DFT results

| Formula | Case | Theory | Remark | Bader charge of Si (ground state) [e] | Bader charge of Si (with the core hole, counting its charge) [e] |
|---|---|---|---|---|---|
| clean β-Si$_{3}$N$_{4}$(10$\bar{1}$0) slab | surface Si atom (bonded to 3 N, and to Br of the adsorbate; 0.4 Å above the adsorbate-free surface's top heavy atom) beside reacted HBr (split into Br (on Si) and H (on N)), θ = 0.76 nm⁻² | r2SCAN on r2SCAN+rVV10 geometries | other products may be lower | 3.00 | 2.67 |
| dimer-reconstructed Si$_{0.5}$Ge$_{0.5}$(100) bearing OH on Si and H on Ge in all dimers, in an alternating left-right pattern along the row | surface Si atom (bonded to O, Si and Ge, and to C of the adsorbate; 1.4 Å below the adsorbate-free surface's top heavy atom) beside reacted ZnEt2 (split into C2H5Zn (on Ge and O) and C2H5 (on Si)), θ = 0.82 nm⁻² | r2SCAN on r2SCAN+rVV10 geometries | one random arrangement of the alloy; other products may be lower | 1.56 | 0.64 |
| dried a-SiO$_{2}$ slab with a free OH coverage of 1.4 nm⁻² and strained Si exposed at the surface | surface Si atom (bonded to 4 O, and to N of the adsorbate; 1.4 Å below the adsorbate-free surface's top heavy atom) beside intact adsorbed Zr(NMe2)4, θ = 0.69 nm⁻² | r2SCAN on r2SCAN+rVV10 geometries | one small patch, and a learned potential made the glass; the surface is metastable, as it has a lower form | 3.20 | 3.23 |
| Si(111), with one Cl on each top Si atom | surface Si atom (bonded to 3 Si, and to Cl of the adsorbate; 2.7 Å below the adsorbate-free surface's top heavy atom) beside reacted ClF3 (split into Cl (on Si), 2 × F (on Si) and Cl2FSi (with Cl2Si from the slab, with no bond to the surface)), coverage 0.87 per nm² | r2SCAN on r2SCAN+rVV10 geometries | other products may be lower | 0.42 | -0.63 |